α-cristobalite SiO2(101) with 4.9 NH2 per nm², reaction N-H* + MgCp2 → N-Mg(C5H5)* + CpH (first ligand exchange), 1.63 nm² cell by HSE06-D3(BJ)//r²SCAN+rVV10 with a ωB97M-V cluster correction (remark: not checked against measurements; a ligand has slipped in that state; the surface is metastable, as it has a lower form) => reactant adsorption energy (negative if bound) -1.04 eV
H-terminated Si(001)-(2×1) except at the reaction site, reaction AsCl3(g) → AsCl2* + Cl* (dissociative adsorption) at neighbouring atoms of two dimers in one row (bare Si and bare Si), slab model with a 2.36 nm² lateral cell by HSE06-D3(BJ)//r²SCAN+rVV10 (remark: not checked against measurements) => adsorption energy before reaction (negative if bound) -1.02 eV, reaction energy from separated reactants to product -3.62 eV
otherwise Cl-covered Ge(001)-2×1, reaction NH3(g) → NH2* + H* (dissociative adsorption) at the two atoms of one dimer (bare Ge and bare Ge), 2.56 nm² cell by rev-vdW-DF2//r²SCAN+rVV10 (remark: not checked against measurements) => adsorption energy before reaction (negative if bound) -1.70 eV, reaction energy from separated reactants to product -0.85 eV
β-Si3N4(0001) with 6.0 NH2 and 6.0 NH per nm², reaction Ni(CO)4 → Ni(CO)3* + CO (neutral ligand's displacement), 1.50 nm² cell by r²SCAN+rVV10 (remark: not checked against measurements) => adsorption energy before reaction (negative if bound) -0.42 eV, energy change on going from the separated reactants to the separated products 0.45 eV, best-site reaction energy including product desorption, from separated reactants to separated products (best of the sites found) 0.26 eV, E(adsorbed products) − E(separated reactants), before desorption 0.36 eV, desorption energy of the gaseous product 0.09 eV
amorphous HfO₂ with 6.7 F/nm², etch step *HfF4 + HCl(g) → *HfF4-Cl + H (on 1 O), where Cl is shared with Hf (HCl splitting its H-Cl bond), initial bond lengths at one Hf site: Hf–O 1.96, 2.03, 2.03 Å, Hf–F 2.16, 2.18, 2.25, 2.43 Å, cell area 1.19 nm² by ωB97M-V//r²SCAN+rVV10 (remark: not checked against measurements; one patch of a glass that a learned potential made; one site of one small amorphous model; the surface is metastable, as it has a lower form) => adsorption energy before reaction (negative if bound) -0.56 eV